Computed values

formula	space group	system	functional	remark	result
aluminum nitride (AlN)	-	Ge at the Al position complexed with B at the Al position, charge 0, spin 1/2, about C1 symmetry, nucleus: N with 3 Al at 1.88 to 1.90 Å and 1 Ge at 1.95 Å, 1.95 Å from the atom with the most spin	DD-PBE0 on HSE06 geometries	this charge is never the stable one	isotropic ¹⁴N hyperfine coupling a 31.1 MHz; axial ¹⁴N hyperfine coupling b (A∥ = a + 2b) 2.98 MHz; quadrupole coupling eQVzz/h of ¹⁴N 1.56 MHz; net spin on the atom (in its Voronoi cell) 0.066 electrons
wurtzite GaN	P63mc	Rh on Ga's site, charge 0, spin 1, about C3v symmetry, nucleus: N with 4 Ga at 1.94 to 1.95 Å, 4.93 Å from the atom with the most spin, mean of 6 alike	hybrid DFT (HSE06)	-	isotropic ¹⁴N hyperfine coupling a 1.87 MHz; axial ¹⁴N hyperfine coupling b (A∥ = a + 2b) 0.32 MHz; quadrupole coupling eQVzz/h of ¹⁴N -0.20 MHz; field-gradient asymmetry η 0.32; net spin on the atom (in its Voronoi cell) 0.011 electrons; net s spin on the atom (in its PAW sphere) 0.001 electrons